Q: What does GGA-PBEsol give for the band of the skeletal bend at CH bonded to two C and Ir (mixed with the antisymmetric Ir-C stretch of CH bonded to two C and Ir; the 2nd highest in wavenumber of 4 such; 2 modes per cell) at the reacting site after the step O-H* + Ir(MeCp)(chd) → O-Ir(chd)* + MeCpH (chd = 1,3-cyclohexadiene) on α-cristobalite SiO2(101) with a single-silanol density of 4.9 nm⁻² (cell area 1.6 nm²) (remark: not checked against measurements; the product may have lower forms; less sure, as it couples to atoms that were held)?
A: The absolute IR intensity A per cell (E-field perpendicular to the surface) is 0.1 km/mol.